First-principles data

We ran r²SCAN+rVV10 on the reaction O-SiMe3* + MgCp2 → O-Mg(C5H5)* + Si(C5H5)Me3 (inhibitor's displacement; following O-H* + SiMe3(NMe2) → O-SiMe3* + HNMe2; the grafted Si is bonded to one O of the surface) on α-cristobalite SiO₂(101) with 4.9 Q3 silanols (single Si-OH) per nm² (1.63 nm² surface cell) and found that its QTAIM (Bader) charge of the reacting O atom at the transition state is -1.67 e, its QTAIM (Bader) charge of the reacting Si atom at the transition state is 2.83 e, its QTAIM (Bader) charge of the reacting Mg atom at the transition state is 1.74 e and its QTAIM (Bader) charge of the reacting C atom at the transition state is -0.36 e.